Simulation summary

Crystal, Space group, System, Method, Remark, Result
Ti₃AlN₄, "Pm3̄m, #221", dilute Mg dopant, r2SCAN, it replaces Al; with a chemical potential of -2.23 eV for the replaced atom, enthalpy of dissolution of the solute from its elemental form -3.69 eV
TaLaBa₂O₆, "C2/m, #12", v_Ba defect, r2SCAN with HSE06 band edges, further charges may be stable, "no-phonon line energy for electron trapping by the defect in charge state -1 3.97 eV; d_FC (electron capture, initial charge state -1) 1.43 eV; mean phonon energy ħω for electron capture at q = -1 54 meV; lower-bound estimate of the Huang–Rhys parameter S for electron trapping in charge state -1 26.4; classical electron capture barrier ΔE_b (initial charge -1) 1.12 eV; PL band maximum ħω_max for radiative capture of a CBM electron in charge state -1 2.53 eV"